Computed values

formula	case	theory	remark	Mo IAO charge (ground state) [e]
a-SiO₂/ML-MoS₂	Mo atom (bonded to 1 F at 2.20 Å and 5 S at 2.37 to 2.39 Å; bonded to the added F; 3.1 Å into the monolayer MoS2 from the other interface) at an S vacancy with added 2 F (charge 0; 0.8 Å into the monolayer MoS2 from the interface) in a stack	HSE06 on HSE06+D3(BJ) geometries	one small model of the interface	0.54